We ran RPBE on r²SCAN+rVV10 geometries on Sr adatom on a free-standing InSe monolayer containing a single top-layer Se vacancy (remark: not checked against measurements; leaving the opening costs more; a lower state that displaces an atom of the sheet isn't counted) and found that its barrier to pass through the sheet from its deepest site is 1.38 eV.